DFT results

crystal  symmetry  functional  volume per atom [Å^3/atom]
HgInBr  P4/nmm  r²SCAN+rVV10  31